Calculated properties

optB88-vdW on rev-vdW-DF2 geometries predicts that an ordered monolayer of the phosphonic acid C6H6F9O3P (R-PO(OH)2 → RPO3H* + ½ H2, R = 1H,1H,2H,2H-perfluorohexyl) on bare Mo(110) (2.86 molecules per nm², 1 per cell) (remark: not checked against measurements; noisy by about 0.05 eV) has a Φ_bare of 4.84 eV. DFT (PBEsol) predicts that the band of the O-H stretch of OH bonded to two Hf (one mode per cell) at the reacting site before the step O-HfCl3* + H2O → O-HfCl2(OH)* + HCl (earlier: HfCl4 binds at O-H and loses Cl as HCl) on hydroxylated monoclinic HfO2(-111), with 2.3 terminal OH and 2.3 bridging OH per nm² (1.3 nm² cell) has a mean internuclear distance r of the bonds taking part in the stretch of 0.974 Å. PBE0-D3(BJ) gives the gas-phase reaction GaH2(NiPr2) → GaH + HNiPr2 (remark: not checked against measurements) a single-step enthalpy barrier at 298 K of 231.1 kJ/mol and a one-step entropy change on activation at 298 K and 1 bar of 4 J/(mol K). vdW-DF2 predicts that MoF6 on an otherwise clean W(110) surface (coverage 0.88 per nm², intact) (remark: partly dissociated, with a bond stretched by over 18%; at best metastable, as a reacted form is lower in r2SCAN+rVV10) has a shortest bond length between an F atom of the adsorbate and an W atom of the surface of 2.07 Å. r2SCAN on r2SCAN+rVV10 geometries predicts that the adsorbed product of the step O-HfCl3* + O → O-HfOCl2* + Cl (earlier: HfCl4 binds at O-H and loses Cl as HCl) on (101) surface of α-cristobalite SiO2 with a single-silanol density of 4.9 nm⁻² (coverage 0.61 per nm²) (remark: the product may have lower forms) has an adsorption-induced vacuum level shift ΔE_vac (relative to the surface without adsorbate) of 0.29 eV. HSE06 on r2SCAN geometries predicts that an In atom (bonded to 6 O; 2.84 Å from the defect) at interstitial H (charge +1; as a hydroxyl; nearest metals Zn at 2.5 Å, In at 2.8 Å, In at 2.8 Å, Ga at 3.0 Å and In at 3.1 Å) in a-InGaZnO4 (cooling rate 270 K/ps) (remark: such values missed their lab check, which had only other elements; a learned potential made the glass; the sign means little, as η is near 1) has a C_Q(¹¹⁵In) of 127 MHz. r2SCAN-D4/SMD//B3LYP-D4 gives the aqueous cleavage of the Si-O bond of Si(C(CH3)3)(OH)2-OSiH3 (a cluster model of a low-k film or a silane's monolayer) by F⁻ (3 further explicit waters, etchant at 1 mol/L, associative path) (remark: this method missed its lab check) a ΔG of the reactant complex vs. separated reactants (25 °C) of 11.0 kJ/mol, a Gibbs free energy change at 25 °C from the separated reactants to transition state 1 (Si-F bond-forming step) of 63.6 kJ/mol, a Gibbs free energy change for forming the intermediate adduct from the separated reactants at 25 °C of 47.8 kJ/mol, a Gibbs free energy of TS2 (Si–O bond cleavage) relative to the separated reactants at 25 °C of 77.3 kJ/mol and a Gibbs free energy change from the separated reactants to the product complex at 25 °C of 21.0 kJ/mol. DFT (PBEsol) gives an adsorbed Ru monomer on a pseudomorphic Ni double layer on Cu(100) (remark: the added element's arrangement is assumed) an energy change on swapping places with a surface atom of -0.518 eV. rev-vdW-DF2 gives the reaction SiClF2* → SiF2* + Cl* on Si-terminated NbSi2(10-12) a Si-Cl bond length in the transition state (breaking bond) of 2.45 Å, a magnitude of the TS imaginary frequency with the slab atoms held fixed of 57 cm^-1, a net Bader charge of the adsorbate at the transition state of -0.64 e and a ZPE difference between transition state and initial state of -0.01 eV. r2SCAN+rVV10 gives one Kr atom in sp²-hybridized amorphous BN (at one cell's bottleneck, in a ring of 8 B and 8 N atoms, centred 2.02 Å from the nearest atom of the undisturbed glass, closest contact Kr to B 2.48 Å) (remark: the glass is a bond-switching model) a diffusion jump length λ of 5.5 Å, a maximum net host-atom displacement Δr_max for the jump of 0.2 Å, a diffusion barrier of that individual hop from its less stable site, with coarser settings of 1.29 eV and an Em of that single hop from its lower-energy site (coarser settings) of 2.48 eV. B2GP-PLYP-D3(BJ)//ωB97X-D3(BJ) gives gaseous IrCp(CO)(NMe3) (name: carbonyl(cyclopentadienyl)(trimethylamine)iridium) (remark: not checked against measurements) a VIE of 6.17 eV, an ionization energy (adiabatic) of 6.00 eV, an EA (adiabatic, anion made up of loosely associated fragments) of 0.09 eV and a negative-ion vertical detachment energy (ion made up of loosely held fragments) of 2.07 eV. r2SCAN+rVV10//rev-vdW-DF2 predicts that H(ads) on Ru(0001) predosed with H to 10.1 atoms per nm² (1.59 nm² cell) (remark: the same calculation in rev-vdW-DF2 missed its lab check on clean surfaces; the search may have missed a lower arrangement of the layer) has a formation energy with H2(g) as the reference state of -0.64 eV. DFT (r2SCAN) predicts that an O atom (bonded to 2 In and 2 Ga; 3.77 Å from the defect) at interstitial H (charge -1; as a hydroxyl; nearest metals Ga at 2.4 Å, Zn at 2.6 Å, Zn at 2.6 Å, In at 2.8 Å and Ga at 2.9 Å) in amorphous indium gallium zinc oxide with an atomic ratio of In:Ga:Zn = 2:2:1 (remark: such values missed their lab check; a learned potential made the glass; it may ionize in a larger cell; metals trap two of the electrons, and in HSE06 such forms are almost never as stable as charge +1) has a ¹⁷O quadrupole coupling C_Q (eQV_zz/h) of -1.56 MHz and a quadrupolar asymmetry parameter ηQ of 0.68. r2SCAN on r2SCAN+rVV10 geometries gives intact adsorbed HfCl4 on hydroxylated α-Al2O3(0001) (15.3 bridging OH/nm²) (coverage 0.73 per nm²) an adsorption-induced vacuum level shift ΔE_vac (relative to the surface without adsorbate) of 2.01 eV. DFT (r2SCAN) predicts that an O atom (bonded to 2 In and 1 Ga; 2.56 Å from the defect) at an O vacancy holding two H (charge +2; as one H on metal and a hydroxyl; the missing O was bonded to 2 In, 1 Ga and 1 Zn; nearest metals In at 2.0 Å, In at 2.2 Å, Ga at 2.2 Å, Zn at 2.9 Å and Ga at 3.4 Å) in amorphous indium gallium zinc oxide with an atomic ratio of In:Ga:Zn = 3:1:2 (remark: such values missed their lab check; a learned potential made the glass) has a ¹⁷O quadrupole coupling C_Q (eQV_zz/h) of 5.45 MHz and a quadrupolar asymmetry parameter ηQ of 0.39. r2SCAN + Boltzmann transport with a constant mean free path predicts that Ta5Ge3B (P63/mcm) (r2SCAN structure) (remark: this method missed its lab check; a component's sign depends on the scattering that is assumed; the bands' parts of the mean Hall coefficient nearly cancel, so unequal scattering could change even its sign) has an ordinary Hall coefficient R0 at 295 K in a weak field parallel to a (negative for electron-like carriers) of -1.80 ×10⁻¹⁰ m³/C, an initial slope dρ_H/dB of the ordinary Hall resistivity at 295 K for B ∥ c (negative if electron-like) of 1.58 ×10⁻¹⁰ m³/C and a direction-averaged ordinary low-field Hall coefficient RH at 295 K (negative for electrons) of -0.672 ×10⁻¹⁰ m³/C.